DFT-r2SCAN run on alpha-Al2O3, carbon interstitial (C_i), charge state -2 finished: on-site spring constant k_min of carbon in the most compliant direction = 19.7 eV/Å², C self-force constant in the principal direction of intermediate stiffness = 29.4 eV/Å², on-site force constant of C along the stiffest direction = 36.4 eV/Å²
DFT-HSE06 run on HfO2 on Si(001), Si atom (bonded to 1 O at 1.67 Å and 2 Si at 2.38 Å; 2.1 Å from the defect's centre; 1.9 Å into the Si from the interface) at a Si vacancy (charge 0; 0.4 Å into the Si from the interface) in a stack (remark: one small model of the interface) finished: ground-state IAO charge of Si = 0.56 e
r2SCAN on HSE06 geometries run on diamond cubic Si (space group Fd-3m), interstitial Mg, charge +1, spin 1/2, about Td symmetry, nucleus: Si with 4 Si at 2.36 Å, 7.09 Å from the atom with the most spin, mean of 4 alike (remark: probably depends on the cell's size; sensitive to the k-mesh) finished: net spin within the atom's Voronoi cell = 0.002 electrons
rev-vdW-DF2 run on gaseous MgC11H21NO3, the monomer of Mg2(dmamp)2(acac)2, from the P-1 polymorph, 1 formula unit per primitive cell finished: lowest harmonic vibrational frequency = 12 cm⁻¹
LDA on r2SCAN+rVV10 geometries run on 6-cation-layer free-standing (10-10) slab of hexagonal wurtzite ZnO (P63mc), 2×1 lateral cell (34 Å²), no adsorbates, 1 substitutional Be at Zn sites, dopants in cation layer 1 from the surface (remark: not checked against measurements) finished: solution energy (taking up wurtzite BeO and giving off wurtzite ZnO) = 0.322 eV per Be, ΔE_vac(doped) − ΔE_vac(undoped) with ΔE_vac taken as dopant-side face minus far face = -0.10 eV
DFT-HSE06 run on Si vacancy near the SiO2 interface on both polar faces of 4H-SiC (model 4), SiC side of interface 2 between C-face 4H-SiC(000-1) and SiO2, depth 6.4 Å, site with bonds to 4 C (remark: one site in one model; a metastable level; the defect moves or rebonds away from this site; this method missed its lab check) finished: trap energy E_T − E_V for the +1/-1 transition, with E_V of 4H-SiC = 2.07 eV
rev-vdW-DF2 run on antiparallel bilayer of Sb2Te3 sliding from AbCaB CbAcB to AbCaB AcBaC stacking, site letters run upward through the stack, cations lowercase and anions uppercase (remark: not checked against measurements) finished: lattice parameter fixed to that of the isolated monolayer = 4.275 Å, change in the potential step ΔV = V(vacuum above) − V(vacuum below) = -111.8 mV, switchable 2D polarization (half the absolute change in out-of-plane dipole moment per unit area) = 0.495 pC/m, 2D elastic coefficient C11 for an individual layer = 60.4 N/m, 2D elastic coefficient C12 for an individual layer = 15.5 N/m
DD-PBE0 on r2SCAN geometries run on an extra Ni atom in amorphous SiOCN with 11% H, mean over cells' lowest sites (remark: not checked against measurements; the glass is a bond-switching model; this method may prefer other sites) finished: charge-state transition level (0/-1) referenced to the VBM = 4.98 eV
ωB97M-V//ωB97X-D3(BJ) run on gaseous Sb(OH)(OiPr)2, name: hydroxodiisopropoxoantimony finished: energy change of the cation on relaxation from the neutral geometry = -0.57 eV
HISS run on cubic Y2O3, nitrogen-on-oxygen substitution (NO), total spin moment of 1 μB in the 0 charge state and 0 μB in the -1 charge state (remark: such values missed their lab check) finished: ΔE_rel at q = 0, initial geometry q = -1 = 1.14 eV, dimensionless Huang–Rhys coupling constant S for the defect relaxing in charge state 0 from its charge -1 geometry = 27, effective phonon energy ħΩ in charge state 0, along the 0/-1 configuration coordinate = 37 meV, ΔE_rel at q = -1, initial geometry q = 0 = 1.16 eV, dimensionless Huang–Rhys coupling constant S for the defect relaxing in charge state -1 from its charge 0 geometry = 26, effective phonon energy ħΩ in charge state -1, along the 0/-1 configuration coordinate = 39 meV
DFT-r2SCAN run on interstitial Au atom in organosilicate glass (SiCOH) with 25% CH2 bridges, charge q = 0, average of all cells (remark: not checked against measurements; the glass is a bond-switching model) finished: migration energy barrier to a distance of 10 Å, referenced to the lowest site = 0.64 eV
LC-ωPBE-D3(BJ)/SMD//B3LYP-D4 run on aqueous-phase oxidation of Si(OH)3-GeH3 (a model cluster for SiGe) with H2SO5 at the Si-Ge bond, 3 more explicit waters, c(etchant) = 1 mol/L, etchant preassembled, oxidation in multiple steps (remark: this method missed its lab check; ωB97M-V's barriers for Ge and SiGe are far above those from measured etch rates) finished: activation free energy at 25 °C (largest rise from the reactants or any earlier minimum) = 97.9 kJ/mol, common logarithm of the transition-state theory (TST) rate per bond per second with 1 molar pre-associated etchant at 25 °C = -4.4
HSE06 at r2SCAN's lattice run on 4H-SiC (space group P63mc), Cl on C's site next to Sc on Si's site, 4H polytype, charge 0, Cs symmetry, atom: the defect's Cl, with 3 Si and 1 Sc as neighbours finished: ω_E (stiffest axis, all other atoms clamped, 96-site cell, 1 k-point) = 304 cm⁻¹
PBEsol on HSE06 geometries run on MgO (space group Fm-3m), Sc on Mg's site, charge 0, spin 1/2, about D4h symmetry, nucleus: O with 5 Mg at 2.08 to 2.13 Å and 1 Sc at 2.14 Å, 2.14 Å from the atom with the most spin, mean of 2 alike (remark: not a gapped ground state in this method) finished: isotropic hyperfine interaction with the oxygen-17 nucleus = -16.7 MHz, anisotropic ¹⁷O hyperfine coupling constant b (A∥ = a + 2b) = -0.25 MHz, oxygen-17 quadrupole coupling constant (QCC) = 0.58 MHz, net spin within the atom's Voronoi cell = 0.003 electrons
harmonic transition-state theory on RPBE//rev-vdW-DF2 run on SiFI3* → SiFI2* + I* on the Si-terminated Mo5Si3(110) surface (remark: the reactant is unbound in this method, so this means little) finished: lg(k_fwd/s⁻¹) at 200 °C = 11.6, lg(k_fwd/s⁻¹) at 300 °C = 11.7, lg(k_fwd/s⁻¹) at 400 °C = 11.8
G0W0@ωB97X-D3(BJ)//ωB97X-D3(BJ) run on gaseous Co(CO)2(NO)(PMe3), name: dicarbonyl(nitrosyl)(trimethylphosphine)cobalt (remark: not checked against measurements; spin-contaminated) finished: vertical ionization energy from occupied level 19 (counted from the HOMO, degenerate levels as one) = 15.3 eV, vertical ionization energy from occupied level 20 (counted from the HOMO, degenerate levels as one) = 15.5 eV, vertical ionization energy from occupied level 21 (counted from the HOMO, degenerate levels as one) = 15.6 eV, vertical ionization energy from occupied level 22 (counted from the HOMO, degenerate levels as one) = 15.7 eV, vertical ionization energy from occupied level 23 (counted from the HOMO, degenerate levels as one) = 15.7 eV, vertical ionization energy from occupied level 24 (counted from the HOMO, degenerate levels as one) = 15.7 eV
rev-vdW-DF2 run on H_i in the subsurface of the TiN(100) face, 7 H* per cell, areal density 9.8 nm⁻², weakest-binding one moved to its minimum-energy site in the first 2.15 Å under the surface, other H* staying adsorbed (remark: metastable, as a structure with two adatoms bonded lies lower) finished: perpendicular height of hydrogen measured from the outermost atoms of the clean surface = -0.71 Å, d_min(H–Ti) = 1.70 Å, d_min(H–N) = 1.80 Å, distance between H and its nearest H neighbour in the adsorbed layer = 2.79 Å, Bader charge of the hydrogen atom = -0.47 e
harmonic transition-state theory on optB88-vdW//rev-vdW-DF2 run on CHCN(a) → CH(a) + CN(a) at the Al-terminated NiAl(100) surface (remark: the same calculation in rev-vdW-DF2 missed its lab check on barriers) finished: lg(k_fwd/s⁻¹) at 200 °C = -4.5, lg(k_fwd/s⁻¹) at 300 °C = -1.4, lg(k_fwd/s⁻¹) at 400 °C = 0.8, log10 of the backward rate constant in site⁻¹ s⁻¹ at 300 °C and unit coverages = -1.0
binary-encounter-Bethe (BEB) theory on G0W0 levels//ωB97X-D3(BJ) run on gaseous ZnMe(hmds), name: (bis(trimethylsilyl)amido)(methyl)zinc (remark: not checked against measurements) finished: 10 eV total electron ionisation (EI) cross-section = 0.206 Å², 12 eV total electron ionisation (EI) cross-section = 1.32 Å², 15 eV total electron ionisation (EI) cross-section = 4.86 Å², 20 eV total electron ionisation (EI) cross-section = 12.8 Å², 30 eV total electron ionisation (EI) cross-section = 23.9 Å², 50 eV total electron ionisation (EI) cross-section = 32.5 Å²
PBEsol on r2SCAN geometries run on TiSi2 (space group Cmcm), Pd dissolved, rich limits from the elemental reference phases or the onset of spontaneous vacancy formation, neglecting secondary compound phases (remark: the same calculation in r2SCAN missed its lab check) finished: activation energy for Ti-vacancy-mediated diffusion at equilibrium under Ti-rich conditions, referenced to the most stable site = 10.83 eV, equilibrium activation energy Q for diffusion via Si vacancies in the Ti-rich limit, measured from its lowest-energy site = 1.48 eV, equilibrium activation energy Q for diffusion via Ti vacancies in the Si-rich limit, measured from its lowest-energy site = 5.79 eV, activation energy for Si-vacancy-mediated diffusion at equilibrium under Si-rich conditions, referenced to the most stable site = 2.49 eV
RPBE on r2SCAN+rVV10 geometries run on polar Pca2_1 Hf0.5Zr0.5O2(001) slab between the O faces of two RuO2(100) electrodes shorted together, 8 cation planes thick, ordered alloy, rutile RuO2 strained to fit the film, abrupt single-domain model, polarization counted from cubic fluorite, polarized from bottom to top, with one O moved from the film's outermost layer into the electrode at the top interface, one per 79 Å², neutral cell (remark: the same calculation in r2SCAN+rVV10 missed its lab check; the film became distorted at an interface) finished: ΔE for O transfer (film → electrode) = 4.58 eV
optB86b-vdW run on a bilayer of WSSe (Se-W-S from the bottom) on WSSe (S-W-Se from the bottom) sliding from AbA BcB to AbA CaC stacking, at -2% biaxial strain, sites lettered from the bottom, anions in capitals (remark: the same calculation in r2SCAN+rVV10 missed its lab check; sensitive to the choice of valence shells) finished: Frenkel–Kontorova width of a shear-type domain wall = 4.84 nm
rev-vdW-DF2 run on reaction Si3H8* + Cl* → SiH3SiH2SiH2* + HCl* on Si-terminated MnP-type RhSi(011) (axes b < a < c) precovered with 7.6 Cl per nm², slab cell with a surface area of 1.58 nm² (remark: the layer rearranges into a higher form than its reference, and a lower one may exist) finished: breaking Si-H bond distance at the TS = 1.76 Å, transition-state H–Cl distance for the bond being formed = 1.66 Å, imaginary frequency of the transition state (magnitude, rigid slab) = 700 cm⁻¹, Bader charge on the adsorbate in the transition state (net) = -0.02 e, ZPE difference between transition state and initial state = -0.07 eV
DFT-r2SCAN run on amorphous oxide with a metal composition of In:Ga:Zn = 1:1:4, O atom (bonded to 2 Ga and 1 Zn; 2.81 Å from the defect) at an O vacancy holding one H (charge +1; as H on metal; the missing O was bonded to 1 Ga and 2 Zn; nearest metals Ga at 1.8 Å, Zn at 2.1 Å, Zn at 2.8 Å, Zn at 3.2 Å and Zn at 3.3 Å) (remark: such values missed their lab check; a learned potential made the glass) finished: ¹⁷O C_Q = 4.29 MHz, EFG asymmetry parameter η = 0.45